Computed values

Within LAK, K4Au7Ge2 (R-3m, rhombohedral) (crystal structure from r2SCAN) is found to have a mean Fermi velocity v_F of 5.64 ×10⁵ m/s. La10Si8O3 (P6/mmm, hexagonal) (crystal structure from r2SCAN) was studied in LAK, where its mean Fermi velocity v_F equals 2.94 ×10⁵ m/s. Within r2SCAN with spin–orbit coupling, Ni2Zn3Ge (Fd-3m, cubic) (crystal structure from r2SCAN) is found to have a mean Fermi velocity v_F of 6.26 ×10⁵ m/s. Within r2SCAN with spin–orbit coupling, RbAg5Se3 (P4/nbm) (r2SCAN structure) (remark: its Fermi surface is small, so slight doping could change this greatly) is found to have a mean Fermi velocity v_F of 2.98 ×10⁵ m/s. Within HSE, YPdSn (Pnma, orthorhombic) (structure optimized with r2SCAN, axes chosen so that c > a > b) is found to have a mean Fermi velocity v_F of 6.53 ×10⁵ m/s. Within LAK, C14 ScOs2 (crystal structure from r2SCAN) is found to have a mean Fermi velocity v_F of 3.69 ×10⁵ m/s. Ca3Al2Si2 (Immm, orthorhombic) (structure optimized with r2SCAN, axes chosen so that c > b > a) was studied in GGA-PBEsol, where its mean Fermi velocity v_F equals 4.99 ×10⁵ m/s. Within LAK, Mg3Ru2 (P4_132, cubic) (crystal structure from r2SCAN) is found to have a mean Fermi velocity v_F of 3.11 ×10⁵ m/s. hcp Cd (crystal structure from r2SCAN) was studied in r2SCAN with spin–orbit coupling, where its mean Fermi velocity v_F equals 15.8 ×10⁵ m/s. Within LAK, hR6-CaSi2 (crystal structure from r2SCAN) is found to have a mean Fermi velocity v_F of 6.19 ×10⁵ m/s. Within HSE, V3B2 (P4/mbm, tetragonal) (crystal structure from r2SCAN) is found to have a mean Fermi velocity v_F of 5.87 ×10⁵ m/s. Within r²SCAN, LuPtSn (P-62m, hexagonal) (crystal structure from r2SCAN) is found to have a mean Fermi velocity v_F of 5.77 ×10⁵ m/s. Within LAK, HfNi2Si2 (I4/mmm, tetragonal) (crystal structure from r2SCAN) is found to have a mean Fermi velocity v_F of 5.91 ×10⁵ m/s. Within GGA-PBEsol, LaIrSi (P2_13, cubic) (crystal structure from r2SCAN) is found to have a mean Fermi velocity v_F of 4.01 ×10⁵ m/s. Rh3P2 (P-4m2, tetragonal) (crystal structure from r2SCAN) was studied in GGA-PBEsol (remark: the lattice has imaginary phonons at 295 K in one or more functionals), where its mean Fermi velocity v_F equals 3.98 ×10⁵ m/s. LuAuAl (P-62m) (r2SCAN structure) was studied in GGA-PBEsol, where its mean Fermi velocity v_F equals 4.89 ×10⁵ m/s. PbTa3S6 (P63/mcm) (r2SCAN structure) was studied in HSE, where its mean Fermi velocity v_F equals 4.84 ×10⁵ m/s. L12 Al3Zr (Pm-3m) (r2SCAN structure) was studied in LAK, where its mean Fermi velocity v_F equals 9.36 ×10⁵ m/s. K3Au5Pb (Imma) (r2SCAN structure, axes a < c < b) was studied in GGA-PBEsol, where its mean Fermi velocity v_F equals 5.84 ×10⁵ m/s. Within r²SCAN, LiSn (P2/m) (r2SCAN structure, axes b < a < c) is found to have a mean Fermi velocity v_F of 12.0 ×10⁵ m/s. Within HSE, Rb3Au7 (Cmmm, orthorhombic) (r2SCAN-relaxed structure, a < c < b) is found to have a mean Fermi velocity v_F of 8.82 ×10⁵ m/s. Within GGA-PBEsol, YNi4As2 (P4_2/mnm, tetragonal) (crystal structure from r2SCAN) is found to have a mean Fermi velocity v_F of 2.71 ×10⁵ m/s. Within LAK, HfNiSi (Pnma, orthorhombic) (structure optimized with r2SCAN, axes chosen so that c > a > b) is found to have a mean Fermi velocity v_F of 3.10 ×10⁵ m/s. Within HSE, La3Pt4Zn4 (Immm) (r2SCAN structure, axes a < b < c) is found to have a mean Fermi velocity v_F of 5.72 ×10⁵ m/s.